* indium zinc oxide (amorphous, 2 In per 1 Zn), O atom (bonded to 1 In and 3 Zn; 3.58 Å from the defect) at an O vacancy holding one H (charge +1; as H on metal; the missing O was bonded to 4 In and 1 Zn; nearest metals Zn at 2.1 Å, In at 2.3 Å, In at 2.3 Å, In at 2.5 Å and In at 2.7 Å): HSE06 on r2SCAN geometries (remark: such values missed their lab check; a learned potential made the glass; the sign means little, as η is near 1) quadrupole coupling C_Q of ¹⁷O 2.60 MHz
* gallium zinc oxide (amorphous, 1 Ga per 1 Zn), O atom (bonded to 2 Ga and 1 Zn; 2.85 Å from the defect) at an O vacancy holding two H (charge 0; as two H on metals; the missing O was bonded to 2 Ga and 1 Zn; nearest metals Ga at 1.8 Å, Zn at 2.0 Å, Zn at 3.0 Å, Zn at 3.1 Å and Ga at 3.2 Å): LAK on r2SCAN geometries (remark: such values missed their lab check; a learned potential made the glass; includes a lasting rearrangement of the glass) quadrupole coupling C_Q of ¹⁷O 4.14 MHz
* gallium zinc oxide (amorphous, 5 Ga per 1 Zn), O atom (bonded to 2 Ga and 1 Zn; 2.69 Å from the defect) at an O vacancy holding one H (charge -1; as H on metal; the missing O was bonded to 2 Ga and 1 Zn; nearest metals Ga at 1.6 Å, Ga at 1.6 Å, Zn at 2.3 Å, Ga at 2.9 Å and Ga at 3.1 Å): HSE06 on r2SCAN geometries (remark: such values missed their lab check; a learned potential made the glass; metals trap two of the electrons) quadrupole coupling C_Q of ¹⁷O 5.91 MHz
* amorphous indium gallium zinc oxide with an atomic ratio of In:Ga:Zn = 1:4:1, O atom (bonded to 2 In and 2 Ga; to 1 In and 2 Ga without the defect; 2.62 Å from the defect) at an O vacancy with one H 2.6 Å away (charge -1; as H on metal; the missing O was bonded to 1 In and 2 Ga; the metals nearest to the vacant site are Ga at 1.4 Å, In at 1.9 Å, Ga at 2.1 Å, Zn at 3.1 Å and Ga at 3.4 Å): LAK on r2SCAN geometries (remark: such values missed their lab check; a learned potential made the glass; metals trap two of the electrons, and in HSE06 such forms are almost never as stable as charge +1) quadrupole coupling C_Q of ¹⁷O 3.75 MHz
* amorphous Ga-Zn oxide (Ga:Zn = 2:1), O atom (bonded to 2 Ga and 1 Zn; 3.19 Å from the defect) at interstitial H (charge +1; as a hydroxyl; nearest metals Ga at 2.3 Å, Ga at 2.5 Å, Ga at 2.5 Å, Ga at 2.7 Å and Zn at 2.8 Å): HSE06 on r2SCAN geometries (remark: such values missed their lab check; a learned potential made the glass; includes a lasting rearrangement of the glass) quadrupole coupling C_Q of ¹⁷O 4.16 MHz
* indium gallium oxide (amorphous, 1 In per 5 Ga), O atom (bonded to 3 Ga at 1.81 to 2.03 Å), defect-free, quenched sample 5: HSE06 on r2SCAN geometries (remark: such values missed their lab check; a learned potential made the glass) quadrupole coupling C_Q of ¹⁷O 4.81 MHz
* amorphous In-Ga oxide (In:Ga = 3:1), O atom (bonded to 2 In and 2 Ga; 3.99 Å from the defect) at interstitial H (charge -1; as a hydroxyl; nearest metals In at 2.4 Å, Ga at 2.6 Å, In at 2.6 Å, In at 2.7 Å and In at 2.8 Å): r²SCAN (remark: such values missed their lab check; a learned potential made the glass; it may ionize in a larger cell; metals trap two of the electrons, and in HSE06 such forms are almost never as stable as charge +1) quadrupole coupling C_Q of ¹⁷O -2.83 MHz, field-gradient asymmetry η 0.63
* gallium zinc oxide (amorphous, 1 Ga per 5 Zn), O atom (bonded to 1 Ga and 2 Zn; 2.87 Å from the defect) at an O vacancy holding one H (charge -1; as H on metal; the missing O was bonded to 1 Ga and 3 Zn; nearest metals Zn at 1.6 Å, Zn at 2.2 Å, Zn at 2.2 Å, Ga at 2.3 Å and Zn at 3.3 Å): HSE06 on r2SCAN geometries (remark: such values missed their lab check; a learned potential made the glass; it may ionize in a larger cell; metals trap two of the electrons, and in HSE06 such forms are almost never as stable as charge +1) quadrupole coupling C_Q of ¹⁷O 4.99 MHz
* indium gallium oxide (amorphous, 2 In per 1 Ga), O atom (bonded to 3 In; 3.51 Å from the defect) at an O vacancy (charge +2; the missing O was bonded to 3 In; nearest metals In at 1.8 Å, In at 2.1 Å, In at 2.5 Å, In at 3.3 Å and Ga at 3.3 Å): HSE06 on r2SCAN geometries (remark: such values missed their lab check; a learned potential made the glass; includes a lasting rearrangement of the glass) quadrupole coupling C_Q of ¹⁷O 6.18 MHz
* amorphous indium gallium zinc oxide with an atomic ratio of In:Ga:Zn = 3:2:1, O atom (bonded to 1 In, 1 Ga and 1 Zn; 3.45 Å from the defect) at an O vacancy holding two H (charge +2; as one H on metal and a hydroxyl; the missing O was bonded to 2 In and 2 Ga; nearest metals Ga at 1.7 Å, In at 2.3 Å, In at 2.4 Å, Ga at 2.6 Å and In at 3.5 Å): HSE06 on r2SCAN geometries (remark: such values missed their lab check; a learned potential made the glass) quadrupole coupling C_Q of ¹⁷O 4.82 MHz
* indium gallium oxide (amorphous, 1 In per 1 Ga), O atom (bonded to 2 In and 1 Ga; 3.07 Å from the defect) at interstitial H (charge -1; as a hydroxyl; nearest metals Ga at 2.6 Å, In at 2.6 Å, In at 2.6 Å, Ga at 3.1 Å and In at 3.2 Å): LAK on r2SCAN geometries (remark: such values missed their lab check; a learned potential made the glass; it may ionize in a larger cell; metals trap two of the electrons, and in HSE06 such forms are almost never as stable as charge +1; includes a lasting rearrangement of the glass) quadrupole coupling C_Q of ¹⁷O 4.95 MHz
* amorphous indium gallium zinc oxide with an atomic ratio of In:Ga:Zn = 1:2:1, O atom (bonded to 2 Ga and 2 Zn; 2.81 Å from the defect) at interstitial H (charge +1; as a hydroxyl; nearest metals Zn at 2.2 Å, Zn at 2.6 Å, Ga at 2.7 Å, Ga at 2.8 Å and In at 2.9 Å): r²SCAN (remark: such values missed their lab check; a learned potential made the glass) quadrupole coupling C_Q of ¹⁷O -2.54 MHz, field-gradient asymmetry η 0.73
* amorphous indium gallium zinc oxide with an atomic ratio of In:Ga:Zn = 2:3:1, O atom (bonded to 3 Ga at 1.83 to 1.94 Å), defect-free, quenched sample 4: r²SCAN (remark: such values missed their lab check; a learned potential made the glass) quadrupole coupling C_Q of ¹⁷O 5.65 MHz, field-gradient asymmetry η 0.41
* indium zinc oxide (amorphous, 1 In per 2 Zn), O atom (bonded to 2 In and 2 Zn; 2.86 Å from the defect) at an O vacancy holding one H (charge +1; as H on metal; the missing O was bonded to 2 In and 2 Zn; nearest metals Zn at 1.9 Å, In at 2.0 Å, Zn at 2.3 Å, In at 2.4 Å and Zn at 3.3 Å): r²SCAN (remark: such values missed their lab check; a learned potential made the glass; the sign means little, as η is near 1) quadrupole coupling C_Q of ¹⁷O 2.14 MHz, field-gradient asymmetry η 0.98
* amorphous Ga2O3, O atom (bonded to 3 Ga; 3.63 Å from the defect) at interstitial H (charge -1; as a hydroxyl; nearest metals Ga at 2.4 Å, Ga at 2.6 Å, Ga at 2.8 Å, Ga at 2.8 Å and Ga at 2.9 Å): HSE06 on r2SCAN geometries (remark: such values missed their lab check; a learned potential made the glass; metals trap two of the electrons) quadrupole coupling C_Q of ¹⁷O 5.83 MHz
* amorphous In-Ga oxide (In:Ga = 1:2), O atom (bonded to 1 In and 3 Ga at 1.86 to 2.39 Å), defect-free, quenched sample 7: HSE06 on r2SCAN geometries (remark: such values missed their lab check; a learned potential made the glass) quadrupole coupling C_Q of ¹⁷O 3.80 MHz
* amorphous indium gallium zinc oxide with an atomic ratio of In:Ga:Zn = 10:1:1, O atom (bonded to 3 In; 3.08 Å from the defect) at an O vacancy holding one H (charge -1; as H on metal; the missing O was bonded to 4 In; nearest metals In at 1.7 Å, In at 1.9 Å, In at 2.6 Å, In at 2.6 Å and In at 4.0 Å): HSE06 on r2SCAN geometries (remark: such values missed their lab check; a learned potential made the glass; it may ionize in a larger cell; metals trap two of the electrons, and in HSE06 such forms are almost never as stable as charge +1) quadrupole coupling C_Q of ¹⁷O 3.59 MHz
* amorphous In-Zn oxide (In:Zn = 1:3), O atom (bonded to 1 In and 3 Zn; 3.56 Å from the defect) at an O vacancy (charge +2; the missing O was bonded to 1 In and 3 Zn; nearest metals Zn at 2.1 Å, Zn at 2.1 Å, In at 2.5 Å, Zn at 2.8 Å and In at 3.3 Å): LAK on r2SCAN geometries (remark: such values missed their lab check; a learned potential made the glass) quadrupole coupling C_Q of ¹⁷O -1.46 MHz
* gallium zinc oxide (amorphous, 1 Ga per 2 Zn), O atom (bonded to 1 Ga and 2 Zn; 3.85 Å from the defect) at an O vacancy holding two H (charge 0; as two H on metals; the missing O was bonded to 1 Ga and 3 Zn; nearest metals Ga at 1.7 Å, Zn at 2.2 Å, Zn at 2.4 Å, Zn at 2.5 Å and Zn at 3.3 Å): HSE06 on r2SCAN geometries (remark: such values missed their lab check; a learned potential made the glass; includes a lasting rearrangement of the glass) quadrupole coupling C_Q of ¹⁷O 5.37 MHz